Computed values

When Al2MgNaSbTe3 (space group Cm) is calculated with HSE06 hybrid DFT, the theoretical band gap E<sub>g</sub> is 2.15 eV. When Sn4SbTe3 (space group I4/mmm) is calculated with r2SCAN+rVV10, the atomic volume is 30.6 A^3/atom.